Computed values

- ordered In0.375Ga0.625P0.25As0.75 (R3m), +1.6% biaxial strain parallel to (0001): MACE-MPA-0+D3(BJ) (machine-learned potential) strain energy Es 4.912 meV per atom, mean in-plane normal stress in the tension-positive convention 1.969 GPa